{"compound": "zinc-blende SiC", "system": "Co interstitial (Coᵢ), charge state -1", "method": "GGA-PBEsol", "distance from Co to C (the 4 nearest C) [Å]": 1.99, "stretching force constant between Co and C (the 4 nearest C) [eV/Å²]": 10.0, "distance from Co to Si (the 6 nearest Si) [Å]": 2.24, "stretching force constant between Co and Si (the 6 nearest Si) [eV/Å²]": 4.9}